Computed values

When KHI₂ (I4/mcm) (+1.5% (001) biaxial strain) is calculated with r2SCAN+D3(BJ)-ATM, the mean electronic relative permittivity is 3.280, the long-wavelength refractive index (mean over directions) is 1.811 and the birefringence (extraordinary less ordinary index) is -0.257.

We ran PBEsol on Y₂Si₃N₆ (C2/m) and found that its elastic Debye temperature is 627.2 K.

We ran PBEsol+DMFT on NiGaSn (F-43m) and found that its largest lasting moment of a d shell in the paramagnet is 0.024 μB, its largest instantaneous moment of a d shell is 0.953 μB and its mass enhancement of the quasiparticles is 1.084.

When InAl₂NAs₂ (P3m1) is calculated with r²SCAN (remark: without LO-TO splitting), the top optical phonon is 694 cm⁻¹.

We ran PBEsol on Cd₂HgZnTe₄ (P4̄m2) and found that its energy of formation is -0.31 eV per atom.

We ran PBEsol on SrInClBr₂ (P2₁/m) and found that its volume is 32.4 Å³ per atom.

When GaAl₄PAs₄ (Imm2) (under 3 GPa) is calculated with PBEsol, the lowest optical phonon at the zone centre (negative if imaginary) is 70.98 cm⁻¹, the mean electronic relative permittivity is 9.654 and the long-wavelength refractive index (mean over directions) is 3.107.

We ran optPBE-vdW on ZrRhPdAg (Pmmm) and found that its density of states within about 0.2 eV of the Fermi level is 0.230 states/eV per atom and its mean Fermi velocity is 3.858 10⁵ m/s.

When LiTiPdIn (F-43m) is calculated with r²SCAN, the density is 7.215 g/cm³, the mean distance to the nearest neighbour is 2.743 Å, the lattice constant a is 6.334 Å and the mean distance from the In site to its 8 nearest neighbours is 2.743 Å.

When TiMnTe₄ (P3̄m1) (+2.25% [112̄0]/[0001] shear strain) is calculated with r2SCAN+rVV10, the mean distance to the nearest neighbour is 2.729 Å, the shortest distance from Ti to its first shell of neighbours is 2.771 Å and the longest distance from Ti to its first shell of neighbours is 2.776 Å.

When KNa₄CuO₂Se (P4/mmm) is calculated with r²SCAN, the lowest optical phonon at the zone centre (negative if imaginary) is 72.40 cm⁻¹, the mean electronic relative permittivity is 3.332 and the long-wavelength refractive index (mean over directions) is 1.825.

We ran optB86b-vdW on Mo₃TiC₄ (Cmmm) (in the unit cell of Nb₃TiC₄) and found that its density of states within about 0.2 eV of the Fermi level is 0.580 states/eV per atom.

We ran PET-OMAD-S (machine-learned potential) on MgAuSb (F4̄3m) and found that its Poisson's ratio (Hill average) is 0.354, its longitudinal speed of sound in a polycrystal is 3.446 km/s, its transverse speed of sound in a polycrystal is 1.637 km/s and its elastic Debye temperature is 194.5 K.

We ran HISS+SOC on Ge3Si5 (R3m) (on the lattice of Sn3Si5) and found that its calculated band gap is 1.06 eV.

We ran PBEsol on beta-BaHfP₂O₈ and found that its bulk modulus is 71 GPa.

We ran AM05 on LiAlPb₂O₆ (R3) and found that its volume is 11.7 Å³ per atom.